r²SCAN+rVV10 run on Pt2Ga2Al (space group P3m1) finished: density = 11.54 g cm⁻³, decomposition energy ΔE_d (compound minus competing phases) = 36 meV atom⁻¹, crystal binding energy relative to isolated atoms = 5.18 eV per atom, DOS(E_F) = 0.16 per eV per atom
r²SCAN run on VNiP (space group Pnma) finished: density = 6.67 g cm⁻³, decomposition energy ΔE_d (compound minus competing phases) = -38 meV atom⁻¹, crystal binding energy relative to isolated atoms = 5.07 eV per atom, DOS(E_F) = 0.50 per eV per atom
r²SCAN run on PbTa7O19 (space group C2) finished: density = 8.67 g cm⁻³, decomposition energy ΔE_d (compound minus competing phases) = 25 meV atom⁻¹, crystal binding energy relative to isolated atoms = 7.07 eV per atom
r²SCAN run on Na9CaZr24N36 (space group P2/m) finished: density = 5.22 g cm⁻³, decomposition energy ΔE_d (compound minus competing phases) = 36 meV atom⁻¹, crystal binding energy relative to isolated atoms = 6.18 eV per atom, DOS(E_F) = 0.22 per eV per atom
r²SCAN run on Co6Ru2Al17Ge3 (space group Amm2) finished: density = 5.25 g cm⁻³, decomposition energy ΔE_d (compound minus competing phases) = 59 meV atom⁻¹, crystal binding energy relative to isolated atoms = 4.45 eV per atom, DOS(E_F) = 0.18 per eV per atom
r²SCAN+rVV10 run on RbBa2PCl2 (space group P-3m1) finished: density = 3.66 g cm⁻³, decomposition energy ΔE_d (compound minus competing phases) = 3 meV atom⁻¹, crystal binding energy relative to isolated atoms = 4.00 eV per atom
r²SCAN run on Sc5Zr2B13 (space group Pm) finished: density = 4.25 g cm⁻³, decomposition energy ΔE_d (compound minus competing phases) = 120 meV atom⁻¹, crystal binding energy relative to isolated atoms = 6.41 eV per atom, DOS(E_F) = 0.35 per eV per atom
r²SCAN run on ordered Ba0.5Sr1.5InO3Cl (space group P2_1) finished: density = 5.30 g cm⁻³, decomposition energy ΔE_d (compound minus competing phases) = 25 meV atom⁻¹, crystal binding energy relative to isolated atoms = 4.86 eV per atom
r²SCAN run on Ba3Sb2O8 (space group R-3m) finished: density = 5.70 g cm⁻³, decomposition energy ΔE_d (compound minus competing phases) = 60 meV atom⁻¹, crystal binding energy relative to isolated atoms = 4.94 eV per atom
r²SCAN run on GaSnSbO6 (space group Cmmm) finished: density = 6.69 g cm⁻³, decomposition energy ΔE_d (compound minus competing phases) = 6 meV atom⁻¹, crystal binding energy relative to isolated atoms = 4.68 eV per atom
r²SCAN+rVV10 run on ScNbBi2 (space group P-3m1) finished: density = 8.96 g cm⁻³, decomposition energy ΔE_d (compound minus competing phases) = 203 meV atom⁻¹, crystal binding energy relative to isolated atoms = 4.28 eV per atom, DOS(E_F) = 0.32 per eV per atom
r²SCAN run on Zr2ON2 (space group P-3m1) finished: density = 6.21 g cm⁻³, decomposition energy ΔE_d (compound minus competing phases) = 117 meV atom⁻¹, crystal binding energy relative to isolated atoms = 7.04 eV per atom
HSE06 run on SrGd11Cu3ZrO24 (space group P1) finished: density = 7.54 g cm⁻³
r²SCAN run on K2NbMo7S16 (space group P1) finished: density = 3.69 g cm⁻³, crystal binding energy relative to isolated atoms = 4.66 eV per atom
r²SCAN run on BiW2S4Cl3 (space group P312) finished: density = 5.45 g cm⁻³, decomposition energy ΔE_d (compound minus competing phases) = 31 meV atom⁻¹, crystal binding energy relative to isolated atoms = 4.37 eV per atom
r²SCAN run on Sr2CaMoO6 (space group P21/c) finished: density = 4.91 g cm⁻³, decomposition energy ΔE_d (compound minus competing phases) = -23 meV atom⁻¹, crystal binding energy relative to isolated atoms = 5.76 eV per atom
r²SCAN run on Ni2Ga2Ge (space group P-3m1) finished: density = 7.99 g cm⁻³, decomposition energy ΔE_d (compound minus competing phases) = 50 meV atom⁻¹, crystal binding energy relative to isolated atoms = 4.06 eV per atom, DOS(E_F) = 0.27 per eV per atom
r²SCAN+rVV10 run on Ba2Pt3Ge3 (space group P63/mcm) finished: density = 8.39 g cm⁻³, decomposition energy ΔE_d (compound minus competing phases) = 326 meV atom⁻¹, crystal binding energy relative to isolated atoms = 4.95 eV per atom
r²SCAN run on ordered Na1.5Li1.5NbF6 (space group Ia-3d) finished: density = 3.37 g cm⁻³, decomposition energy ΔE_d (compound minus competing phases) = 78 meV atom⁻¹, crystal binding energy relative to isolated atoms = 4.60 eV per atom
r²SCAN+U run on Ca4NdV3O13 (space group P-3) finished: density = 3.78 g cm⁻³, decomposition energy ΔE_d (compound minus competing phases) = 16 meV atom⁻¹
r²SCAN run on TbIrGa (space group Pnma) finished: density = 12.28 g cm⁻³, decomposition energy ΔE_d (compound minus competing phases) = -26 meV atom⁻¹, DOS(E_F) = 0.54 per eV per atom
r²SCAN run on Ag2BeSiO4 (space group I-42d) finished: density = 5.59 g cm⁻³, decomposition energy ΔE_d (compound minus competing phases) = 82 meV atom⁻¹, crystal binding energy relative to isolated atoms = 5.04 eV per atom
r²SCAN run on Mg16AuZr7O32 (space group P-1) finished: density = 4.00 g cm⁻³, decomposition energy ΔE_d (compound minus competing phases) = 114 meV atom⁻¹, crystal binding energy relative to isolated atoms = 5.88 eV per atom
r²SCAN run on In7HfGe7BO28 (space group P1), no spin finished: density = 5.88 g cm⁻³, crystal binding energy relative to isolated atoms = 5.04 eV per atom
PBEsol run on Zr36SiO36 (space group Cm) finished: density = 6.95 g cm⁻³, decomposition energy ΔE_d (compound minus competing phases) = 71 meV atom⁻¹, DOS(E_F) = 0.06 per eV per atom
r²SCAN run on Ta19Pt3Zn8 (space group Cm) finished: density = 15.32 g cm⁻³, decomposition energy ΔE_d (compound minus competing phases) = 105 meV atom⁻¹, crystal binding energy relative to isolated atoms = 6.17 eV per atom, DOS(E_F) = 0.89 per eV per atom
r²SCAN+rVV10 run on YMgInS4 (space group P4_122) finished: density = 3.62 g cm⁻³, decomposition energy ΔE_d (compound minus competing phases) = 37 meV atom⁻¹, crystal binding energy relative to isolated atoms = 4.61 eV per atom
r²SCAN+rVV10 run on Co3Zn2Ga3 (space group C2/m) finished: density = 8.82 g cm⁻³, decomposition energy ΔE_d (compound minus competing phases) = 116 meV atom⁻¹, crystal binding energy relative to isolated atoms = 3.48 eV per atom, DOS(E_F) = 0.37 per eV per atom
r²SCAN run on ilmenite-type magnesium metastannate finished: density = 5.62 g cm⁻³, decomposition energy ΔE_d (compound minus competing phases) = 9 meV atom⁻¹, crystal binding energy relative to isolated atoms = 5.01 eV per atom
PBEsol run on Li2Zr3Sn3N (space group P6_3/mcm) finished: density = 6.72 g cm⁻³, decomposition energy ΔE_d (compound minus competing phases) = 24 meV atom⁻¹, DOS(E_F) = 0.53 per eV per atom
r²SCAN+rVV10 run on K2Zn(N3)N (space group C2/m) finished: density = 2.64 g cm⁻³, decomposition energy ΔE_d (compound minus competing phases) = 105 meV atom⁻¹, crystal binding energy relative to isolated atoms = 3.38 eV per atom
r²SCAN run on Sc15Ga5Sn4 (space group Cmcm) finished: density = 4.69 g cm⁻³, decomposition energy ΔE_d (compound minus competing phases) = 4 meV atom⁻¹, crystal binding energy relative to isolated atoms = 4.32 eV per atom, DOS(E_F) = 0.61 per eV per atom